Calculated properties

- monoclinic Co3CuAl4 (P2/m), (110) face, thickness t = 4.6 Å: HSE06 magnetization M 0.46 μ_B/atom
- monoclinic AgZnGaS3 (Cm), Se_S defect (next to 1 Ag, 1 Ga and 2 Zn), site fraction 1/18: PBEsol substitution energy 0.34 eV
- monoclinic AlGa7Ge4O20 (P2): LAK (remark: doubtful: it includes the strain energy of another functional's geometry) enthalpy of mixing ΔH_mix from the Pnnm end members Ga2GeO5 and Al2GeO5 2.833 meV/atom
- monoclinic HfZr3S6 (C2/m), Te_S defect (site 2 of 2), site fraction 1/18: PBEsol (remark: doubtful: the cells may differ in a second way, such as a distortion that only some of them made, so their differences needn't come from the stated change) N(E) within ~0.4 eV of E_F 0.356 states/eV per atom
- monoclinic Ba2GeBi2 (C2/m): PBEsol calculated energy separation between the highest filled and lowest empty states 0.000 eV
- tetragonal CuHfP2 (P4/nmm), (100) face, thickness t = 10.6 Å: HSEsol (remark: doubtful: it includes the strain energy of another functional's geometry) surface energy 1.63 J m⁻²
- cubic Cr6GaGe (Pm-3): SevenNet-0 (machine-learned potential) V/N 12.1 A^3/atom
- monoclinic Ni4In3Bi3 (Pm): HSE12s N(E) within ~0.4 eV of E_F 0.396 states/eV per atom
- hexagonal ScCu3Ga2 (P6_3/mmc): PBEsol N(E) within ~0.4 eV of E_F 0.377 states/eV per atom, VRH shear modulus G 54.55 GPa, Young's modulus (Voigt–Reuss–Hill average) 142.2 GPa, C11 208.9 GPa, C12 103.2 GPa, C13 71.63 GPa
- tetragonal Ag2HgO4 (I4_1/a), Cd_Ag defect, site fraction 1/8: HSE06 calculated largest energy gap near the Fermi level 1.128 eV, calculated energy separation between the highest filled and lowest empty states 1.128 eV, net spin magnetization integrated over the cell 1 Bohr magnetons, largest local magnetic moment (spin contribution) 0.224 Bohr magnetons
- tetragonal Ru2CuO6 (P4_2/mnm), (100) face, thickness t = 4.5 Å: BEEF-vdW (remark: doubtful: it includes the strain energy of another functional's geometry) surface energy 0.88 J m⁻²
- BaCu2Se2 (P-3m1), (11-20) surface, 8.3 Å film: MS-B86bl VBM depth below vacuum 3.18 eV
- tetragonal BaZnAl3 (I4mm), Cd_Al defect (5-fold site), site fraction 1/15: HSE06 substitution energy 0.30 eV
- rhombohedral Au6Zn8Sn (R-3), Co_Zn defect (6-fold site), site fraction 1/16: PBEsol N(E) within ~0.4 eV of E_F 0.370 states/eV per atom, spin polarization ratio near the Fermi energy -23.41 %, net spin magnetization integrated over the cell 1.688 Bohr magnetons, largest local magnetic moment (spin contribution) 1.750 Bohr magnetons
- rhombohedral In2S3 (R-3c), Re_In defect, site fraction 1/12: HSE06 (remark: doubtful) calculated largest energy gap near the Fermi level 0.614 eV; vs experiment: undoped In2S3 (I41/amd): band gap 1.96 eV
- In5PAsSb3 (Imm2), (010) surface, 6.7 Å film: optPBE-vdW calculated electronic band gap 0.17 eV